Computed values

compound, space group, case, method, remark, formation energy [eV atom⁻¹]
titanium tantalum selenide TiTaSe4, "C2/m, no. 12", -, rev-vdW-DF2, -, -1.0
intermetallic VMnFeGa, "P4222, no. 93", -, r²SCAN, doubtful: the cell isn't fully relaxed, -0.2
intermetallic Co4Au, "I4/m, no. 87", spins ferromagnetic, RPA@PBEsol, doubtful: it includes the strain energy of another functional's geometry, 0.1
AlB2N3, "P-6m2, no. 187", -, r²SCAN+rVV10, -, -0.6
bismuth indium oxide BiInO3, "Pcca, no. 54", -, revTPSS, doubtful: it includes the strain energy of another functional's geometry, -1.3
Sr4Ni3P, Pmm2, -, r²SCAN+rVV10, -, -0.3
thallium gallium aluminum antimonide TlGa3Al3Sb7, "R3m, no. 160", -, vdW-DF2, doubtful: it includes the strain energy of another functional's geometry, -0.1
Ag2Sb2MnS6, "C2/m, no. 12", -, DFT-LDA, doubtful: it includes the strain energy of another functional's geometry, -0.2